ordered CaSnAs0.5P0.5 [P4mm, #99] by PET-OMAD-S (machine-learned potential) → wavenumber of the lowest-lying optical phonon at the Brillouin zone centre (negative if imaginary) 46.58 cm-1
cubic BaFeO3 [Pm-3m], Zr substituting for Ba, 1 in 8 by r²SCAN → DOS near E_F (about ±0.4 eV) 0.226 states/eV per atom, total spin moment per cell 32.62 Bohr magnetons, maximum spin magnetic moment on a single atom 3.548 Bohr magnetons
V3Ni [Pm-3n], Sb substituting for Ni, 1 in 8 by r²SCAN → DOS near E_F (about ±0.4 eV) 1.207 states/eV per atom
ordered Zr0.5Ti0.5GeTe [P4mm, #99], neutral titanium monovacancy, 24-atom cell by PBEsol → average outward displacement of the defect's nearest neighbors -0.011 Å, maximum atomic displacement in the host lattice 0.088 Å
Mo2WSe2Te4 [P-6m2, #187], vanadium-for-tungsten substitution, 1 in 4 by r2SCAN+rVV10 → energy of substitution -0.65 eV
Ga5MnSc6 [Immm, #71] by PBEsol → atomic volume 17.5 Å3/atom
MnMg5S6 [C2/m, #12] by HSE06 → cell parameter a 6.367 Å, b-axis lattice constant 11.03 Å, lattice parameter c 6.367 Å, angle between the a and c axes of the conventional cell 109.5 degrees
Ga2CaSiN4 (100) [I-42m, #121], 9.8 Å film by HISS+SOC → calculated VBM–CBM gap 2.10 eV
WYN3 (010) [C2/m, #12], 5.3 Å film by PBEsol → valence band maximum below the vacuum level 4.85 eV
Pt5W (10-10) [R32, #155], 4.2 Å film by HSE06 → DOS near E_F (about ±0.2 eV) 0.461 states/eV per atom
ZrPt6Zn5 [C2/m], neutral Zn vacancy (site 2 of 3), 36-atom cell by HSE06 → DOS near E_F (about ±0.4 eV) 0.206 states/eV per atom
AlAu8Pd2 (100) [C2/m, #12], 20.7 Å film by PET-MAD-S 1.6 (machine-learned potential) → E_surf 1.24 J m⁻²
L10 IrV, germanium-for-iridium substitution, 1 in 16 by HSE06 → energy of substitution -0.18 eV
MoTaSi2C4 [P3m1, #156] by TM (remark: doubtful: it includes the strain energy of another functional's geometry) → formation energy from the elements 0.09 eV atom⁻¹
GaNi5Se8 [I-4m2, #119], phosphorus-for-selenium substitution (next to 1 Ga and 3 Ni), 1 in 16 by HSE06 → energy of substitution 0.19 eV
AlBP2 [Pmn21, #31], indium-for-aluminum substitution, 1 in 8 by HISS → calculated max. energy gap near E_F 1.405 eV, calculated electronic gap between occupied and empty levels 1.405 eV
SnTa3 [Pm-3n, #223], gold-for-tin substitution, 1 in 8 by PBEsol → DOS near E_F (about ±0.4 eV) 1.003 states/eV per atom
ordered Si0.5Ge0.5 (100) [Pnnm, #58], 11.1 Å film, hydrogen-capped by PBEsol → CBM depth below vacuum 3.73 eV
AgTiZr, (100) surface slab, about 9 Å thick, with Cu for the outermost Ag by HSE06 (remark: doubtful) → electron work function 3.53 eV
LuYO3 [Cm, #8], barium-for-lutetium substitution (site 2 of 3), 1 in 6 by DD-r2SCANH (remark: doubtful) → calculated max. energy gap near E_F 3.198 eV
ordered Cd0.125Hg0.125Zn0.75Te0.875Se0.125 [Cm, #8] by HSE06 → calculated VBM–CBM gap 1.25 eV
Ta7Si [I4/mmm, #139] by AM05 → DOS near E_F (about ±0.4 eV) 0.961 states/eV per atom
In2MgGeN4 [I-42m, #121] by HSE06 → calculated max. energy gap near E_F 2.005 eV, calculated electronic gap between occupied and empty levels 2.005 eV
Ir2NbTiCa [I-4m2, #119] by HSE06 → DOS near E_F (about ±0.4 eV) 0.493 states/eV per atom